## AcAl2 [Imma]
DFT-r2SCAN results
remark: another defect is cheaper
minimum site-exchange energy of two unlike atoms: 3.49 eV

## W3B2 [P4/mbm]
DFT-r2SCAN results
rigidity modulus: 196 GPa
elastic modulus: 495 GPa

## TiNb2WSe2 [C2/m]
DFT-r2SCAN results
formation enthalpy: -0.64 eV/atom

## K9Sc6Sb7Se24 [C2/m]
r2SCAN+rVV10 results
crystallographic density Dx: 4.50 g cm⁻³
ΔE vs. competing phases: 27 meV per atom
cohesive energy per atom: 3.79 eV/atom

## Ca2LaYGa2O8 [Pmc21]
r2SCAN+U, scaled to measurement results
Mn²⁺ luminescence energy from r2SCAN+U: 2.05 eV

## CaAgSCl [Pnma]
DFT-HSE06 results
calculated band gap: 2.87 eV

## PbZn31Te32 [Pm], (114) surface
r2SCAN+rVV10 results
surface formation energy: 0.41 J/m2

## Na2Ba4O5 [R-3m]
r2SCAN+rVV10 results
net magnetic moment μ: 0.00 μB per atom

## MgP2 [Pna21]
DFT-r2SCAN results
volume: 23.0 Å³ per atom

## Cs2RbSc9Hf6N18 [P-31m]
DFT-r2SCAN results
B0: 167 GPa

## LaPt2B [P6222]
DFT-r2SCAN results
B0: 136 GPa

## Sc8Ta8N16H [P-6m2], nonmagnetic calculation
DFT-r2SCAN results
crystallographic density Dx: 9.75 g cm⁻³
cohesive energy per atom: 7.06 eV/atom
total density of states (TDOS) at EF: 0.182 per eV per atom

## AgAlSnSe4 [Imma], beryllium at the aluminum position
the study of a defect (r2SCAN, against HSE06's band edges) results
defect formation energy for a midgap Fermi level, minimized over the allowed atomic chemical potentials: 1.58 eV

## orpiment (As2S3) [P21/c], P on S's site
r2SCAN+rVV10, against HSE06's band edges results
donor depth below Ec: 1.58 eV
acceptor transition level of the dopant relative to the valence-band maximum: 1.41 eV
energy separation between the deepest defect level and the nearest band edge: 1.31 eV

## NiPt3Be2 [P4/mmm]
DFT-r2SCAN results
net magnetic moment μ: 0.00 μB per atom

## rock salt GaN [Fm-3m]
derived from a search for surface states (r2SCAN) results
fraction of the bulk semilocal band gap retained at the surface: 53 %

## K2CuSbSe4 [I-4]
DFT-HSE06 results
calculated minimum direct band gap: 1.57 eV
calculated Eg (with SOC): 1.55 eV
crystallographic density Dx: 3.93 g cm⁻³
ΔE vs. competing phases: 10 meV per atom

## Zr3Ni6Be2 [Im-3m], (110) surface, no spin
DFT-r2SCAN results
surface formation energy: 2.19 J/m2

## CuAlBPN4 [I-4]
r2SCAN+rVV10 results
formation enthalpy: -0.85 eV/atom

## BaMn4FeGeAs2 [P4/mmm]
DFT-r2SCAN results
B0: 61 GPa

## RbGa2Al5O2N6 [Cmc21], (010) surface
band alignment in G0W0 (on r2SCAN's bands) results
E_vac − E_VBM (G0W0, lowest-energy surface): 2.02 eV
G0W0 electron affinity: -2.74 eV

## Mn2Fe3Sb4 [P42/m]
DFT-r2SCAN results
ΔE vs. competing phases: 120 meV per atom
total density of states (TDOS) at EF: 0.54 per eV per atom

## MgZnO2 [R-3m]
r2SCAN+rVV10 results
formation enthalpy: -2.31 eV/atom

## Ag15Cd4O20 [R3c], (0001) surface
DFT-r2SCAN results
surface formation energy: 0.80 J/m2